DFT results

monoclinic ScSbSe$_{3}$ (space group P2$_{1}$/m, No. 11) was studied in DFT-HSE06, where its theoretical bandgap energy equals 1.12 eV. Within DFT-HSE06, trigonal CoFe$_{8}$Ga$_{7}$Te$_{8}$O$_{48}$ (space group P312, No. 149) is found to have a theoretical bandgap energy of 3.35 eV.